First-principles data

At the HSE06 on r2SCAN geometries level, an In atom (neighbours O at 2.05, 2.07, 2.10, 2.18 and 2.28 Å; nearest metal Zn at 3.00 Å; 3.04 Å from the defect) at interstitial H (charge 0; as H on metal; nearest metals Zn at 1.7 Å, In at 2.6 Å, In at 2.8 Å, In at 3.0 Å and Ga at 3.2 Å) in amorphous InGaZnO4 of low density (4.75 g/cm³) (remark: a learned potential made the glass; the structure isn't a minimum in HSE06; this method's Ga and In couplings were 30 to 70% too small in two measured radicals; the isotropic part lacks core polarization; this form is never the stable one in HSE06) shows an A_iso(¹¹⁵In) of -25.3 MHz, an A_min(¹¹⁵In) (hyperfine principal value of smallest magnitude) of -24.4 MHz, a middle eigenvalue of the In-115 hyperfine matrix (ordered by magnitude) of -24.9 MHz and a principal value of A(¹¹⁵In) with the largest magnitude of -26.5 MHz. According to r2SCAN, an In atom (neighbours O at 2.04, 2.11, 2.15, 2.17, 2.24 and 2.25 Å; nearest metal Zn at 2.91 Å; 3.69 Å from the defect) at interstitial H (charge 0; as H on metal; nearest metals Zn at 1.7 Å, In at 1.9 Å, In at 3.4 Å, In at 3.5 Å and Zn at 3.6 Å) in amorphous indium gallium zinc oxide with an atomic ratio of In:Ga:Zn = 3:1:1 (remark: a learned potential made the glass; the structure isn't a minimum in HSE06; this method's Ga and In couplings were 30 to 70% too small in two measured radicals; the isotropic part lacks core polarization; this form is never the stable one in HSE06) has an A_iso(¹¹⁵In) of -59.0 MHz, an A_min(¹¹⁵In) (hyperfine principal value of smallest magnitude) of -57.9 MHz, a middle eigenvalue of the In-115 hyperfine matrix (ordered by magnitude) of -58.7 MHz and a principal value of A(¹¹⁵In) with the largest magnitude of -60.5 MHz. According to LAK on r2SCAN geometries, an In atom (neighbours O at 2.11, 2.12, 2.13, 2.21 and 2.32 Å; nearest metal Zn at 3.10 Å; 2.49 Å from the defect) at an O vacancy (charge +1; the missing O was bonded to 2 In and 2 Zn; nearest metals Zn at 1.8 Å, In at 2.2 Å, In at 2.5 Å, Zn at 2.6 Å and Ga at 3.3 Å) in amorphous indium gallium zinc oxide with an atomic ratio of In:Ga:Zn = 1:1:2 (remark: not checked against measurements; a learned potential made the glass; the isotropic part lacks core polarization; this form is never the stable one in HSE06) has an A_iso(¹¹⁵In) of 324 MHz, an A_min(¹¹⁵In) (hyperfine principal value of smallest magnitude) of 308 MHz, a middle eigenvalue of the In-115 hyperfine matrix (ordered by magnitude) of 311 MHz and a principal value of A(¹¹⁵In) with the largest magnitude of 355 MHz. At the r2SCAN level, an In atom (neighbours O at 2.10, 2.11, 2.12, 2.12 and 2.18 Å; nearest metal Zn at 2.98 Å; 4.72 Å from the defect) at an O vacancy (charge +1; the missing O was bonded to 4 Zn; nearest metals Zn at 1.8 Å, Zn at 1.9 Å, Zn at 2.0 Å, Zn at 3.0 Å and Zn at 3.3 Å) in amorphous In-Ga-Zn oxide (In:Ga:Zn = 1:1:4) (remark: not checked against measurements; a learned potential made the glass; it may ionize in a larger cell; this method's Ga and In couplings were 30 to 70% too small in two measured radicals; the isotropic part lacks core polarization; this form is never the stable one in HSE06) shows an A_iso(¹¹⁵In) of 173 MHz, an A_min(¹¹⁵In) (hyperfine principal value of smallest magnitude) of 172 MHz, a middle eigenvalue of the In-115 hyperfine matrix (ordered by magnitude) of 173 MHz and a principal value of A(¹¹⁵In) with the largest magnitude of 176 MHz.